DFT results

zinc-blende CdO(1 1 0), 7.2 Å film | DFT (LDA) | IP: 6.17 eV